r2SCAN + harmonic transition-state theory gives a Si₂Ge≡Ge• centre near the SiO2/relaxed Si0.5Ge0.5(001) interface (0.5 Å into the Si0.5Ge0.5 from interface 2, total charge 0, reaction: Ge-H + NH3 → Ge-NH2 + H2) (remark: one path at one site in one model; an end point may not be fully relaxed; the path dips below its start; only H's modes are counted; no tunnelling; not checked against measurements) a hydrogen-to-deuterium isotope effect on the forward reaction rate at 125 °C of 3.9 and a hydrogen-to-deuterium isotope effect on the forward reaction rate at 400 °C of 2.4. r2SCAN + harmonic transition-state theory predicts that an N-Ga2Al dangling bond near the polar Al0.25Ga0.75N/Si3N4 interfaces (0.8 Å into the Al0.25Ga0.75N from interface 2, the N face, (000-1), of Al0.25Ga0.75N against Si3N4, total charge 0, reaction: N-H → bare N + H on a nearby anion) (remark: one path at one site in one model; only H's modes are counted; no tunnelling; not checked against measurements) has a hydrogen-to-deuterium isotope effect on the forward reaction rate at 125 °C of 4.1, a hydrogen-to-deuterium isotope effect on the forward reaction rate at 400 °C of 2.4, a hydrogen-to-deuterium isotope effect on the backward reaction rate at 125 °C of 4.1 and a hydrogen-to-deuterium isotope effect on the backward reaction rate at 400 °C of 2.4. r2SCAN + harmonic transition-state theory predicts that a Ge dangling bond (backed by two Ge and one O) near the interface of GeO2 on Ge(001) (0.9 Å into the Ge from interface 1, total charge -1, reaction: Ge-H → bare Ge + H in a nearby bond) (remark: one path at one site in one model; more than one step, with one saddle converged; a carrier stays in the bands, so the reacting atoms have another charge; only H's modes are counted; no tunnelling; not checked against measurements) has a hydrogen-to-deuterium isotope effect on the forward reaction rate at 125 °C of 2.0, a hydrogen-to-deuterium isotope effect on the forward reaction rate at 400 °C of 1.7, a hydrogen-to-deuterium isotope effect on the backward reaction rate at 125 °C of 1.5 and a hydrogen-to-deuterium isotope effect on the backward reaction rate at 400 °C of 1.4. r2SCAN+rVV10 + harmonic transition-state theory predicts that an O vacancy in the near-interface region of amorphous Al2O3 on a single MoS2 layer (2.1 Å into the amorphous Al2O3 from interface 1, total charge 0, reaction: the O vacancy + H2 → 2 H on its cations) (remark: one path at one site in one model; may include a change elsewhere in the stack; only H's modes are counted; no tunnelling; not checked against measurements) has a hydrogen-to-deuterium isotope effect on the forward reaction rate at 125 °C of 3.0, a hydrogen-to-deuterium isotope effect on the forward reaction rate at 400 °C of 2.3, a hydrogen-to-deuterium isotope effect on the backward reaction rate at 125 °C of 2.1 and a hydrogen-to-deuterium isotope effect on the backward reaction rate at 400 °C of 1.7.